Calculated properties

| Crystal | Symmetry | System | Method | Remark | Result |
|---|---|---|---|---|---|
| chlorinated α-Al₂O₃(0001) with 5.1 terminal Cl and 5.1 bridging OH per nm² | - | reaction O-H* + TiCl4 → O-TiCl3* + HCl (first ligand exchange), simulation box cross-sectional area: 1.37 nm2 | r2SCAN+rVV10 | this method missed its lab check on barriers | transition-state energy above the adsorbed reactants 2.05 eV; E(TS) − E(separated reactants) 1.79 eV; reverse activation energy from an intermediate 0.27 eV; overall activation energy (maximum energy increase from any state to any later state, including desorption) 2.05 eV |
| a single C adatom on Rh(100) | - | - | r2SCAN+rVV10 | the program warned about an electronic state | shortest interatomic distance to Rh at the equilibrium adsorption site (lowest in energy) 1.98 Å; elevation above the unadsorbed surface's outermost atom at the energetically lowest site 0.29 Å; Bader charge at the preferred adsorption site -0.58 e; absolute value of the Hirshfeld-projected spin moment on the adatom, most stable site 0.00 μB |
| amorphous GaZnO_x (Ga/Zn = 1/5) | - | O atom (bonded to 4 Zn; 2.94 Å from the defect) at interstitial H (charge -1; as a hydroxyl; nearest metals Zn at 2.3 Å, Zn at 2.3 Å, Ga at 2.4 Å, Zn at 2.4 Å and Zn at 2.6 Å) | r²SCAN | such values missed their lab check; a learned potential made the glass; it may ionize in a larger cell; metals trap two of the electrons, and in HSE06 such forms are almost never as stable as charge +1 | ¹⁷O QCC (C_Q) 2.76 MHz; quadrupolar asymmetry 0.89 |
| cubic Dy₂O₃ | - | C-on-O substitution (C_{O}) | r²SCAN | the spin is unsure | number of unpaired electrons (q = +6) 0.0 |
| post-reaction complex of the ligand exchange SiHCl₃ + In(CH₃)₃ → SiHCl₂CH₃ + In(CH₃)₂Cl in the gas phase | - | singlet state | r2SCAN-D4//ωB97X-D3(BJ) | not checked against measurements | relative enthalpy at 298 K (vs. separated reactants) -120.5 kJ/mol |
| Pd₂Si | P6̄2m | vacancy-assisted W migration, Pd sublattice, paired with V_Pd, rich limits at the elemental references or the onset of spontaneous vacancy formation, other compounds not considered | r²SCAN | this method missed its lab check; diffusion in real samples may be far faster | Q with thermal equilibrium vacancies (Pd-rich limit) 2.96 eV; Q with thermal equilibrium vacancies (Si-rich limit) 1.92 eV |
| alpha-quartz GeO2 | P3121 | Si on Ge's site next to Y on Ge's site, charge -1, C1 symmetry, local vibrational mode: the 3rd highest of 7, in a phonon gap | r²SCAN | its lab check passed, but had no case like this; the structure may be metastable in r2SCAN | Δω_harm (²⁸Si→³⁰Si at defect Si) -3.8 cm^-1; ¹⁶O → ¹⁸O isotope shift of the harmonic frequency for an O atom 1.65 Å from the defect Si atom -13.4 cm^-1 |
| rhombohedral LaAlO₃ | - | interstitial Cu (Cuᵢ) | DD-RSH-CAM | a further charge may be stable; a lower state may be missing; this method missed its lab check | highest stable charge state 3 e; minimum stable charge state 0.00 e |